Computed values

crystal	space group	case	method	remark	result
AgCrSe2	R3m	(11-20) surface, 7.5 Å film	DFT-PBE	-	largest spin moment on one atom 2.868 μB
AlIn3P4	No. 215	-	DFT-PBEsol	-	density 4.279 g/cm³; mean distance to the nearest neighbour 2.445 Å; lattice constant a 5.771 Å; mean distance from In to its 4 nearest neighbours 2.538 Å; mean distance from Al to its 4 nearest neighbours 2.389 Å
GeSiO4	No. 65	substitutional Ta on the Ge site, 1 of 4 replaced	TPSS	-	calculated widest gap near the Fermi level 2.692 eV; calculated gap between filled and empty levels 0.196 eV
B6N3AsP2	No. 8	substitutional Ge on the P site (site 2 of 2), 1 of 4 replaced	DFT-PBEsol	-	density of states within about 0.4 eV of the Fermi level 0.048 states/eV per atom
Hf3CN2(110) surface	No. 139	film thickness 11.4 Å	DFT-PBEsol	-	work function 2.69 eV
Mn4S5O3	No. 6	-	DFT-PBEsol	not the ground state	mean distance from O to its 3 nearest neighbours 1.928 Å; mean distance from S to its 3 nearest neighbours 2.290 Å
MoSeTe	No. 187	neutral Se vacancy, 24 atoms per supercell, pure elements as reference	DFT (LDA)	doubtful: it includes the strain energy of another functional's geometry	defect formation energy 3.65 eV
ScGe2SbS5	No. 156	-	rVV10	-	volume 22.2 Å³/atom
Sb2Te3	No. 62	-	PBE+D3(BJ)	doubtful: the gap is so narrow that the bands may be inverted	mean electron mass 0.24 m_e
CdZn4Se5(11-20) surface	No. 160	film thickness 4.0 Å	DFT-PBE	doubtful: it includes the strain energy of another functional's geometry	surface energy 0.21 J/m2
orthorhombic BaCl2	-	neutral Ba vacancy, periodic cell with 24 atoms	DFT-PBE	doubtful	largest spin moment on one atom 0.239 μB
Cs3TeF	No. 221	neutral Te vacancy, 35 atoms per supercell, pure elements as reference	PET-MAD-S 1.6 (machine-learned potential)	-	defect formation energy 4.22 eV